crystal; case; method; remark; result
an N dangling bond (backed by three Ga) near the interface of Al2O3 on GaN(0001); 1.2 Å into the GaN from interface 2, the N face, (000-1), of GaN against Al2O3; HISS; "one site in one model; the same calculation in HSE06 failed its lab check on Si and SiC"; (0/-1) charge transition level above the VBM of GaN 1.72 eV
interstitial H near the pseudomorphic Al₀.₂₅Ga₀.₇₅N/GaN(0001) interface; in GaN, 2.7 Å from the Ga-face GaN(0001)/Al₀.₂₅Ga₀.₇₅N interface (no. 1), bonded to 1 N for q = +1 and 3 Ga for q = -1; r2SCAN meta-GGA; "one site in one model; one charge is only metastable; its depth differs with its charge; the same calculation in HSE06 missed its lab check"; (+1/0) charge transition level above the VBM of GaN 3.04 eV
H_i at the SiO₂/GaN interface for both polarities of GaN; z = 2.2 Å into the GaN from interface 2, GaN N face (0001̄) against SiO₂, coordination 1 N (q = +1) and 3 Ga (q = -1); r2SCAN meta-GGA; "one site in one model; one charge is only metastable; the same calculation in HSE06 missed its lab check"; "(+1/0) charge transition level above the VBM of GaN 3.69 eV; (+1/-1) charge transition level above the VBM of GaN 2.43 eV"
Si dangling bond (backed by three N) with P in place of the Si near the interface of Si3N4 on the polar faces of GaN; 1.0 Å from the N-face GaN (0001̄) interface (interface 2) into the amorphous Si₃N₄; HSE06 hybrid DFT; "one site in one model; a nearby site is lower; a lower state of another sort isn't counted; this method missed its lab check"; (+2/0) charge transition level above the VBM of GaN 1.41 eV
H interstitial near the Al₂SiO₅/GaN(0001) interface; 5.1 Å into the GaN from interface 2, the N face, (000-1), of GaN against Al2SiO5, bonded to 1 Ga + 1 N at charge +1, bonded to 3 Ga at charge -1; r2SCAN meta-GGA; "one site in one model; a metastable level in HSE06; the same calculation in HSE06 missed its lab check"; (0/-1) charge transition level above the VBM of GaN 1.37 eV
vacant Ga site near the interface of pseudomorphic Al₀.₅Ga₀.₅N on GaN(0001); 6.0 Å into Al₀.₅Ga₀.₅N from interface 2, N-face GaN (0001̄) / Al₀.₅Ga₀.₅N, 4-fold N coordination; TASK; "one site in one model; one charge is only metastable; the defect moves or rebonds away from this site; a broken-symmetry spin state; the same calculation in HSE06 missed its lab check"; (+2/+1) charge transition level above the VBM of GaN -0.82 eV